DFT results

According to PBEsol, monoclinic AlNbO4 (space group C2/m) (remark: doubtful) has a mh* (harmonic average over directions) of 2.820 m_0.

At the AM05 level, t-hafnium(IV) oxide ((001) plane strained biaxially by +4.5%) (remark: doubtful) shows a mh* (harmonic average over directions) of 1.292 m_0.

According to GLLB-SC, ordered Sn0.5Ge0.5Se0.75Te0.25 (space group Pm) (+0.8% uniaxial deformation along [010]) has a mh* (harmonic average over directions) of 0.271 m_0.

According to PBEsol, ordered Mg0.25Zn0.75O (space group P3m1) (-1% uniaxial deformation along [0001]) has a mh* (harmonic average over directions) of 0.618 m_0, a total energy per atom referenced to zero strain of 0.515 meV per atom and a uniaxial stress σ (positive in tension) of -1.270 GPa.

According to PBEsol, SnPN3 (space group Amm2) has a mh* (harmonic average over directions) of 0.858 m_0.

At the PBE level, a 2D slab of BiSnSbTe4 (under an in-plane biaxial strain of -3%) shows a mh* (harmonic average over directions) of 0.168 m_0, a total energy per atom referenced to zero strain of 13.42 meV per atom and an average in-plane stress σ2D (+ tensile, − compressive) of -3.150 N/m.

At the PBE+D3 level, LiSiNO (space group Pca21) shows a mh* (harmonic average over directions) of 2.175 m_0.

According to LDA, zinc-blende aluminum monophosphide (space group F-43m) (+3.6% uniaxial deformation along [110]) has a mh* (harmonic average over directions) of 0.341 m_0, a total energy per atom referenced to zero strain of 9.596 meV per atom and a uniaxial stress σ (positive in tension) of 4.240 GPa.